First-principles data

Within DFT-PBEsol, Cs2SiH6 (P-3m1, no. 164) is found to have a C13 of 7.88 GPa, a C33 of 18.22 GPa, a C44 of 9.81 GPa, a νH of 0.229, an aggregate compressional wave velocity VP of 2.933 km/s and a polycrystalline transverse sound velocity of 1.738 km/s.
Ag2GaBS4 (I-4, no. 82) was studied in DFT-PBEsol, where its C13 equals 73.06 GPa, its C33 equals 101.3 GPa, its C44 equals 21.76 GPa, its νH equals 0.376, its aggregate compressional wave velocity VP equals 4.919 km/s and its polycrystalline transverse sound velocity equals 2.193 km/s.
Within DFT-PBEsol, CsKS (P4/nmm, no. 129) is found to have a C13 of 14.69 GPa, a C33 of 32.64 GPa, a C44 of 6.20 GPa, a νH of 0.315, an aggregate compressional wave velocity VP of 2.942 km/s and a polycrystalline transverse sound velocity of 1.530 km/s.
CdZn4S2Se3 (R3m) was studied in DFT-PBEsol, where its C13 equals 41.79 GPa, its C33 equals 120.7 GPa, its C44 equals 22.61 GPa, its νH equals 0.323, its aggregate compressional wave velocity VP equals 4.481 km/s and its polycrystalline transverse sound velocity equals 2.290 km/s.
CdSnWO6 (P4_2nm, no. 102) was studied in DFT-PBEsol, where its C13 equals 126.4 GPa, its C33 equals 342.5 GPa, its C44 equals 49.98 GPa, its νH equals 0.336, its aggregate compressional wave velocity VP equals 5.874 km/s and its polycrystalline transverse sound velocity equals 2.917 km/s.
Within DFT (LDA), Cs2NiBrCl5 (I4mm) is found to have a C13 of 14.77 GPa, a C33 of 23.72 GPa, a C44 of 11.46 GPa, a median of the energy distribution of optical transitions of 3.517 eV and a νH of 0.292.
Sc2Co3Pt (R-3m, no. 166) was studied in DFT-PBEsol, where its C13 equals 109.5 GPa, its C33 equals 252.1 GPa, its C44 equals 81.55 GPa, its maximum local spin moment equals 1.075 μ_B and its νH equals 0.311.
Ti2MnIn (P4/mmm, no. 123) was studied in DFT-PBEsol, where its C13 equals 116.3 GPa, its C33 equals 127.9 GPa, its C44 equals 61.64 GPa, its νH equals 0.323, its aggregate compressional wave velocity VP equals 5.373 km/s and its polycrystalline transverse sound velocity equals 2.746 km/s.
Within DFT-PBEsol, Cd3HgZnS5 (R3m) is found to have a C13 of 45.88 GPa, a C33 of 107.2 GPa, a C44 of 16.42 GPa, a νH of 0.365, an aggregate compressional wave velocity VP of 4.062 km/s and a polycrystalline transverse sound velocity of 1.875 km/s.
Within DFT-PBEsol, BeZn2STe2 (P63mc) is found to have a C13 of 32.92 GPa, a C33 of 131.3 GPa, a C44 of 23.71 GPa, a νH of 0.286, an aggregate compressional wave velocity VP of 4.400 km/s and a polycrystalline transverse sound velocity of 2.409 km/s.
MnCo2Al3 (P4/mmm, no. 123) was studied in DFT-r2SCAN (remark: doubtful), where its C13 equals 85.04 GPa, its C33 equals 210.7 GPa, its C44 equals 144.2 GPa, its maximum local spin moment equals 2.874 μ_B, its νH equals 0.181 and its aggregate compressional wave velocity VP equals 6.676 km/s.
Within DFT-PBEsol, MoRu5Co (P3m1, no. 156) is found to have a C13 of 181.9 GPa, a C33 of 595.6 GPa, a C44 of 159.5 GPa, a maximum local spin moment of 1.202 μ_B and a νH of 0.271.
Within DFT-PBEsol, Ga2Al4P3Sb3 (P-4m2, no. 115) is found to have a C13 of 49.27 GPa, a C33 of 101.0 GPa, a C44 of 45.46 GPa, a νH of 0.267 and a Vickers hardness HV from an empirical formula of 5.549 GPa.
Ti3Pd4In2 (P-3m1) was studied in DFT-PBEsol, where its C13 equals 105.3 GPa, its C33 equals 224.3 GPa, its C44 equals 26.56 GPa, its maximum local spin moment equals 0.250 μ_B, its νH equals 0.420 and its aggregate compressional wave velocity VP equals 4.529 km/s.
Within DFT-PBEsol, PoGa2Se4 (I4/m, no. 87) is found to have a C13 of 10.95 GPa, a C33 of 80.93 GPa, a C44 of 17.55 GPa, a νH of 0.151, an aggregate compressional wave velocity VP of 2.852 km/s and a polycrystalline transverse sound velocity of 1.829 km/s.
Fe6Co4PdNi (P4mm, no. 99) was studied in DFT-PBEsol, where its C13 equals 204.3 GPa, its C33 equals 237.0 GPa, its C44 equals 129.3 GPa, its maximum local spin moment equals 2.855 μ_B and its νH equals 0.356.
Within DFT-PBEsol, Ru2AlSi (P4/mmm, no. 123) is found to have a C13 of 150.4 GPa, a C33 of 419.7 GPa, a C44 of 117.2 GPa, a νH of 0.279, an aggregate compressional wave velocity VP of 7.058 km/s and a polycrystalline transverse sound velocity of 3.909 km/s.
ZrNb2Mo (P4/mmm) was studied in DFT-PBEsol, where its C13 equals 114.4 GPa, its C33 equals 213.6 GPa, its C44 equals 45.34 GPa, its νH equals 0.357, its aggregate compressional wave velocity VP equals 5.164 km/s and its polycrystalline transverse sound velocity equals 2.436 km/s.
NaLiO2 (P6_3/mmc, no. 194) was studied in DFT-PBEsol, where its C13 equals 26.17 GPa, its C33 equals 137.3 GPa, its C44 equals 31.48 GPa, its νH equals 0.237, its aggregate compressional wave velocity VP equals 6.821 km/s and its polycrystalline transverse sound velocity equals 4.004 km/s.
BaTa2As2O11 (R-3m, no. 166) was studied in DFT-PBEsol, where its C13 equals 38.55 GPa, its C33 equals 96.92 GPa, its C44 equals 45.38 GPa and its νH equals 0.253.
Ba4N2HBr (R-3m, no. 166) was studied in DFT-PBEsol, where its C13 equals 24.06 GPa, its C33 equals 65.36 GPa, its C44 equals 20.65 GPa, its νH equals 0.285, its aggregate compressional wave velocity VP equals 3.497 km/s and its polycrystalline transverse sound velocity equals 1.917 km/s.
ScBiTe3 (R3m) was studied in rVV10, where its C13 equals 20.86 GPa, its C33 equals 50.36 GPa, its C44 equals 20.06 GPa and its νH equals 0.259.
Within DFT-PBEsol, MgPbSSe (P-6m2, no. 187) is found to have a C13 of 40.62 GPa, a C33 of 134.9 GPa, a C44 of 26.69 GPa, a νH of 0.313, an aggregate compressional wave velocity VP of 3.939 km/s and a polycrystalline transverse sound velocity of 2.055 km/s.
Within DFT-PBEsol, Ru3Ir2Co (P-3m1, no. 164) is found to have a C13 of 148.8 GPa, a C33 of 667.2 GPa, a C44 of 188.4 GPa, a maximum local spin moment of 1.279 μ_B and a νH of 0.233.
Within DFT-r2SCAN, HfNi6Zn (P-6m2) is found to have a C13 of 136.3 GPa, a C33 of 316.1 GPa, a C44 of 55.26 GPa, a maximum local spin moment of 0.201 μ_B, a νH of 0.358 and an aggregate compressional wave velocity VP of 5.086 km/s.
Zr2NbBi (P4/mmm, no. 123) was studied in DFT-PBEsol, where its C13 equals 79.22 GPa, its C33 equals 184.8 GPa, its C44 equals 55.79 GPa, its νH equals 0.297, its aggregate compressional wave velocity VP equals 4.548 km/s and its polycrystalline transverse sound velocity equals 2.445 km/s.
Within DFT-PBEsol, Sr3Ga2O6 (I4/mmm) is found to have a C13 of 64.41 GPa, a C33 of 215.6 GPa, a C44 of 58.60 GPa and a νH of 0.298.
Ti4CrAlC2 (P-6m2, no. 187) was studied in DFT-PBEsol, where its C13 equals 67.87 GPa, its C33 equals 259.6 GPa, its C44 equals 72.16 GPa, its maximum local spin moment equals 2.223 μ_B, its νH equals 0.235 and its aggregate compressional wave velocity VP equals 7.614 km/s.
Within DFT-PBEsol, Ca4GeS5 (I4, no. 79) is found to have a C13 of 19.40 GPa, a C33 of 132.5 GPa, a C44 of 28.16 GPa, a νH of 0.233, an aggregate compressional wave velocity VP of 6.115 km/s and a polycrystalline transverse sound velocity of 3.607 km/s.
Within DFT-PBEsol, Ti2NbZn (I4/mmm, no. 139) is found to have a C13 of 103.1 GPa, a C33 of 188.3 GPa, a C44 of 54.63 GPa, a νH of 0.337, an aggregate compressional wave velocity VP of 5.517 km/s and a polycrystalline transverse sound velocity of 2.736 km/s.
AgZn2AlSe4 (I-42m, no. 121) was studied in DFT-PBEsol, where its C13 equals 54.19 GPa, its C33 equals 82.12 GPa, its C44 equals 32.02 GPa, its νH equals 0.336, its aggregate compressional wave velocity VP equals 4.276 km/s and its polycrystalline transverse sound velocity equals 2.127 km/s.
Within DFT-PBEsol, MnCu3Al4 (P4/mmm, no. 123) is found to have a C13 of 120.8 GPa, a C33 of 160.4 GPa, a C44 of 106.8 GPa, a maximum local spin moment of 1.246 μ_B, a νH of 0.303 and an aggregate compressional wave velocity VP of 6.242 km/s.